Compound, Space group, System, Functional, Remark, Result
CH3NHCH2CH2N(CH3)CH3 adsorbed on Ni/Si-terminated NiSi(111), -, -, detailed balance with unit sticking on optB88-vdW//rev-vdW-DF2, the same calculation in rev-vdW-DF2 missed its lab check on binding energies, log10 of the desorption rate constant in s⁻¹ at 200 °C 1.0; log10 of the desorption rate constant in s⁻¹ at 300 °C 4.3; log10 of the desorption rate constant in s⁻¹ at 400 °C 6.6
gaseous C2F3Cl, -, name: chlorotrifluoroethylene, B2GP-PLYP-D3(BJ)//ωB97X-D3(BJ), not checked against measurements, anion VDE 3.03 eV
"one Mo atom on free-standing monolayer 1H-MoS₂ with one S vacancy in the top face, under 2% biaxial tensile strain", -, "deposited from above, final relaxed position", r²SCAN+rVV10, this method missed its lab check, atom height above the monolayer mid-plane 1.90 Å
"Al-doped, O-deficient tetragonal Hf₀.₅Zr₀.₅O₂ (P42/nmc) with Al on 6.25% of cation sites and compensating vacancies on 1.56% of O sites", -, "zero external stress, random alloy modelled by one Hf₁₅Zr₁₅Al₂O₆₃ SQS", r2SCAN, not checked against measurements; the tetragonal cell has distorted in this method, calculated VBM–CBM gap (counting any defect levels) 4.5 eV
"a free-standing (100) film of 8 cation layers cut from cubic (fluorite, Fm-3m) CeO2", -, bare, HSE06 on r²SCAN+rVV10 geometries, not checked against measurements; the k-mesh can miss a band edge, two-surface average ionization energy (IE) 7.88 eV; EA (average of both surfaces) 4.76 eV; calculated VBM–CBM gap (counting any surface states) 3.1 eV
"aqueous cleavage of the Si-O bond of SiH-O at a corner of the cage Si4O6, whose other corners bear H (a cluster model of hydrogen silsesquioxane) by acid hydrolysis with H3O⁺", -, "plus 3 explicit H2O, etchant conc. 1 M, proceeding associatively", ωB97M-V/C-PCM//B3LYP-D4, "this method missed its lab check; probably too high, as the hydronium must stay beside the bond", Gibbs energy of activation at 25 °C taken as the largest increase from the reactants or any preceding minimum 72.6 kJ mol⁻¹; base-10 logarithm of the per-bond Eyring rate in s⁻¹ at 25 °C and an etchant concentration of 1 mol L⁻¹ 0.1
Σ49 (9-14)[11-2] symmetric tilt grain boundary in fcc Rh, -, -, RPBE, the same calculation in r2SCAN missed its lab check, GBE (grain boundary energy) 1.467 J m-2
one Mg atom on defect-free freestanding single-layer 1T-HfS₂, -, where the adatom comes to rest, r²SCAN+rVV10, the spin state depends on the k-mesh, "Hirshfeld atomic spin moment, Mg 0.02 μ_B; total magnetic moment 2 μ_B"
"aqueous cleavage of the Sn-O bond of Sn(OH)3-OGa(OH)2(H2O) (a cluster model of an oxide of In, Ga, Zn or Sn, such as IGZO or ITO) by H3PO4", -, "3 further explicit waters, etchant at 1 mol/L, a second alternative to the lowest path found, a path on which the metal first binds the new group", PBE0-D3(BJ)/SMD//B3LYP-D4, "this method missed its lab check; the metal has fewer neighbors than in many solids, so may react far more easily than its film; the metal may hold too few waters; ωB97M-V's barriers on metals are below measured ones; forms with a further bridge, which can be much lower, were left out", Gibbs energy of activation at 25 °C taken as the largest increase from the reactants or any preceding minimum 47.4 kJ mol⁻¹
diamond cubic Si, Fd-3m, "Zn on Si's site next to Zn on Si's site, charge -1, spin 1/2, about C2h symmetry, nucleus: Si with 1 Zn at 2.33 Å and 3 Si at 2.33 to 2.36 Å, 4.02 Å from the atom with the most spin, mean of 2 alike", HSE06, "probably depends on the cell's size; rough, as it's sensitive to the k-mesh; the isotropic part lacks core polarization", ²⁹Si isotropic hyperfine coupling constant 9.11 MHz; ²⁹Si anisotropic HFCC A_aniso (A∥ = A_iso + 2A_aniso) -0.79 MHz
MgZn2-type LuOs₂, -, -, r²SCAN + Boltzmann transport, this method missed its lab check; the mean free path is too short for Boltzmann transport to be reliable, "phonon-limited electrical resistivity along a at 295 K 116 μΩ-cm; electrical resistivity due to phonon scattering at 295 K, current along c 48.2 μΩ-cm; phonon-limited electrical resistivity at 295 K, averaged over directions 78.9 μΩ-cm"
bare Mo(110), -, "reaction Mo(PhEt)2 → Mo(PhEt)* + PhEt* (Mo(PhEt)2 = bis(ethylbenzene)molybdenum) at a full inhibitor layer of pyridine (bound by pyridine → C5H4N* + ½ H2; 4.6 per nm²), 1.54 nm² cell, gas at 10 Pa", transition-state theory on rev-vdW-DF2//r²SCAN+rVV10, "not checked against measurements; a structure isn't fully relaxed; a surface atom is drawn up, over an unknown barrier; from a constrained structure, not a true saddle; with estimated vibrations", "log10 k_fwd (k_fwd in s⁻¹, adsorbed reactant) at 250 °C -52.4"
compacted SiO₂ glass, -, "one NO molecule, lowest-energy interstitial site of one cell, centre 2.96 Å from the nearest pristine host atom, shortest contact with the host N···O 2.88 Å, static configuration", r²SCAN+rVV10, the glass is a bond-switching model; the search can miss sites where the gas takes an electron or reacts, highest harmonic frequency of the guest (host atoms fixed) 2000 cm^-1; 2nd highest harmonic normal-mode frequency of the gas species with the glass network fixed 180 cm^-1; 3rd largest harmonic wavenumber of the guest species with the host immobilized 110 cm^-1; 4th highest harmonic normal-mode frequency of the gas species with the glass network fixed 90 cm^-1; 5th highest harmonic normal-mode frequency of the gas species with the glass network fixed 90 cm^-1; 6th highest harmonic normal-mode frequency of the gas species with the glass network fixed 30 cm^-1
gas-phase reaction ZnHEt → ZnEt + H, -, -, PBE0-D3(BJ), -, bond-breaking enthalpy at 298 K 310.1 kJ mol⁻¹; ΔS_rxn at 298 K and 1 bar 117 J/(mol K)
a free-standing (001) film of 6 cation layers cut from monoclinic (P21/c) HfO2, -, "2×1 cell, bare, doped with 1 Ti for Hf per 53 Å² cell, dopants in the outermost cation layer", r²SCAN+rVV10, not checked against measurements; the k-mesh can miss a band edge, IP (surface near the dopants) 7.41 eV; VBM depth below the far-side vacuum level 7.38 eV; EA (surface nearest the dopants) 3.88 eV; electron affinity χ on the far side of the film 3.85 eV; calculated VBM–CBM gap (counting any surface states) 3.5 eV
"amorphous Si₄₆N₃₂C₂₆H₂₈ (SiCN:H, [H] = 21 at.%)", -, one HCl molecule, r²SCAN+rVV10, "not checked against measurements; the glass is a bond-switching model; for the intact gas, which may also react with the glass; may be too low, as a cell with no path isn't counted; in some cells counted from a lower form of the glass", "barrier to diffusion (highest point of the easiest path through the glass, relative to the lowest site, median from one cell) 1.48 eV; barrier to diffusion with zero-point energy (highest point of the easiest path through the glass, relative to the lowest site, median from one cell) 1.48 eV"